formula	space group	method	formation energy [eV per atom]
Co5NiAl2	I4/mmm	PET-OMat-S (machine-learned potential)	-0.2